DFT results

| Formula | Case | Functional | Remark | Result |
|---|---|---|---|---|
| dried amorphous SiO<sub>2</sub> surface with strained, exposed Si and a free OH density of 1.4 nm⁻² | C atom (bonded to 2 O and C) of intact adsorbed tBuCOOH, coverage 0.69 × 10¹⁴ cm⁻² | PBEsol ΔSCF on r2SCAN+rVV10 geometries | its lab check passed, but had no case like this; one small patch, and a learned potential made the glass; the surface is metastable, as it has a lower form; at best metastable, as a reacted form is lower; less sure, as electrons probably drifted into a level that the hole pulls down | C 1s binding energy (referenced to the vacuum level of the adsorbate-free surface, calibrated to one measured line) 295.45 eV |
| Mo(110) surface with a 1/2 ML (2×1) oxygen overlayer in threefold sites | C atom (bonded to 3 H and Hf, and to 2 Mo of the surface) of intact adsorbed HfCp2Me2, coverage 0.89 × 10¹⁴ cm⁻² | RPBE ΔSCF on r2SCAN+rVV10 geometries | its lab check passed, but had no case like this; at best metastable, as a reacted form is lower | C 1s XPS peak position on a Fermi-referenced binding-energy scale calibrated with one measured line 284.57 eV |
| bare, unpassivated (0001) surface of the α polymorph of Al<sub>2</sub>O<sub>3</sub> | C atom (bonded to H, 2 C and Zr) of intact adsorbed ZrCp(NMe2)3, coverage 0.73 × 10¹⁴ cm⁻² | HSE06 ΔSCF on r2SCAN+rVV10 geometries | its lab check passed, but had no case like this; partly dissociated, with a bond stretched by over 18%; at best metastable, as a reacted form is lower | C 1s binding energy (referenced to the vacuum level of the adsorbate-free surface, calibrated to one measured line) 289.41 eV |
| Ru(0001), with a full layer of H in fcc hollows | C atom (in C9H24NO3Si, which has no bond to the surface; bonded to 2 H, O and C; 4.1 Å above the adsorbate-free surface's top heavy atom; one of 2 alike) of reacted (3-aminopropyl)triethoxysilane (turned into C9H24NO3Si (with H from the slab, with no bond to the surface)), coverage 0.63 per nm² | PBEsol ΔSCF on r2SCAN+rVV10 geometries | its lab check passed, but had no case like this; other products may be lower; the hole is probably overscreened in this small cell | C 1s XPS peak position on a Fermi-referenced binding-energy scale calibrated with one measured line 287.09 eV |
| aminated m-HfO<sub>2</sub>(001) with 3.8 bridging NH<sub>2</sub>/nm² and 3.8 bridging OH/nm² | C atom (in C3H9Si; bonded to 3 H and Si; one of 3 alike) of the adsorbed product of the step N-H* + SiMe3(NMe2) → N-SiMe3* + HNMe2, coverage 0.95 × 10¹⁴ cm⁻² | PBEsol ΔSCF on r2SCAN+rVV10 geometries | its lab check passed, but had no case like this; the surface is metastable, as it has a lower form; the product may have lower forms | C 1s binding energy (referenced to the vacuum level of the adsorbate-free surface, calibrated to one measured line) 288.50 eV |
| bare Pnma-NiSi(010) (shortest cell edge along b) | C atom (bonded to H, 2 C and Mg; one of 5 alike) of intact adsorbed MgCp2, coverage 0.89 × 10¹⁴ cm⁻² | r2SCAN ΔSCF on r2SCAN+rVV10 geometries | its lab check passed, but had no case like this; the thin slab distorts; the surface is metastable, as it has a lower form; partly dissociated, with a bond stretched by over 18%; at best metastable, as a reacted form is lower; a charge-transfer final state, so the main line may lie higher | C 1s XPS peak position on a Fermi-referenced binding-energy scale calibrated with one measured line 284.36 eV |
| gaseous triphenylbismuth (BiPh3) | C atom (bonded to H and 2 C; the 3rd highest in binding energy of 3 such; one of 6 alike), isolated gas-phase molecule | PBEsol ΔSCF on r2SCAN+rVV10 geometries | its lab check passed, but lacked some of these elements | C 1s XPS binding energy on the vacuum scale with single-line experimental calibration 289.80 eV; C 1s CLS relative to C coordinated to 4 H in an isolated CH<sub>4</sub> molecule -1.04 eV |
| amorphous InGaZnO4 with 6.9 OH per nm² | C atom (bonded to 3 H and N; one of 8 alike) of intact adsorbed Zr(NMe2)4, coverage 0.86 per nm² | HSE06 ΔSCF on r2SCAN+rVV10 geometries | its lab check passed, but had no case like this; one small patch, and a learned potential made the glass; the surface is metastable, as it has a lower form; at best metastable, as a reacted form is lower | C 1s binding energy (referenced to the vacuum level of the adsorbate-free surface, calibrated to one measured line) 290.60 eV |
| clean Si(100)-p(2×2) surface with asymmetric dimers | C atom (in C6H7; bonded to 3 C, and to Si of the surface) of reacted Pt(MeCp)Me3 (split into C8H13Pt (on Si) and CH3 (on Si)), coverage 0.85 × 10¹⁴ cm⁻² | r2SCAN ΔSCF on r2SCAN+rVV10 geometries | its lab check passed, but had no case like this; other products may be lower | C 1s binding energy (referenced to the vacuum level of the adsorbate-free surface, calibrated to one measured line) 289.84 eV |
| Ir(111), with a quarter layer of O in fcc hollows (2×2) | C atom (in C4H10Al; bonded to 2 H, C and Al, and to Ir of the surface) of reacted AlEt3 (split into C4H10Al (on Ir and O) and C2H5 (on O)), coverage 0.98 per nm² | RPBE ΔSCF on r2SCAN+rVV10 geometries | its lab check passed, but had no case like this; other products may be lower | C 1s XPS peak position on a Fermi-referenced binding-energy scale calibrated with one measured line 283.83 eV |
| (111)-oriented CoSi<sub>2</sub> with a bare surface ending in the atomic planes Si, Co, Si | C atom (bonded to 3 H and C) of intact adsorbed EtSH, coverage 0.91 × 10¹⁴ cm⁻² | r2SCAN ΔSCF on r2SCAN+rVV10 geometries | its lab check passed, but had no case like this; the hole is probably overscreened in this small cell; a charge-transfer final state, so the main line may lie higher | C 1s XPS peak position on a Fermi-referenced binding-energy scale calibrated with one measured line 285.31 eV |
| (2×1)-reconstructed Ge(100) surface with one Ge–SH and one Ge–H per dimer, all Ge–SH on the same side of the row | C atom (in C3H9Si; bonded to 3 H and Si; one of 3 alike) of the adsorbed product of the step S-H* + SiMe3(NMe2) → S-SiMe3* + HNMe2, coverage 0.78 × 10¹⁴ cm⁻² | PBEsol ΔSCF on r2SCAN+rVV10 geometries | its lab check passed, but had no case like this; the product may have lower forms | C 1s binding energy (referenced to the vacuum level of the adsorbate-free surface, calibrated to one measured line) 288.90 eV |